compound & case & functional & remark & result \\
\hline
InGaZnO$_4$ with an amorphous structure & O atom (bonded to 2 In and 1 Ga; 2.58 Å from the defect) at an O vacancy holding one H (charge +1; as H on metal; the missing O was bonded to 3 In and 1 Zn; nearest metals Zn at 1.9 Å, In at 2.0 Å, In at 2.4 Å, In at 2.4 Å and Ga at 3.5 Å) & r²SCAN & not checked against measurements; a learned potential made the glass; without the cell's charged background, about 0.2 eV higher per unit of positive charge; with the core hole its sign may differ & initial-state contribution to the O 1s binding energy shift from the average over O atoms in the defect-free film 0.04 eV; initial-state ΔBE(O 1s) vs. the same atom without the defect 0.41 eV \\
SiOCH model surface of methylated a-SiO$_2$ (2.8 Si-CH$_3$/nm², 1.4 OH/nm²) & Si2Cl6 adsorbed, 1.45 nm² cell, gas at 10 Pa & transition-state theory on rev-vdW-DF2//r²SCAN+rVV10 & not checked against measurements; one patch of a glass that a learned potential made; the slab may have a lower form & log10 of the equilibrium fractional coverage by the intact molecule at 250 °C, ignoring reactions -9.0 \\
chlorinated (-111) surface of monoclinic HfO$_2$, with 2.3 terminal and 6.9 bridging Cl per nm² & etch step *HfCl3 + *O + HF(g) + H2O(g) → *HfCl3-F + *O-H + H2O(g) (HF splitting its H-F bond over HfCl3 and O, with H2O as the proton's relay), 1.31 nm² cell & rev-vdW-DF2//r²SCAN+rVV10 & not checked against measurements; includes the strain of a crowded layer & net reaction energy including product desorption, relative to the separated reactants 0.41 eV; overall reaction energy at the most favorable site found, separated reactants to separated products -0.28 eV \\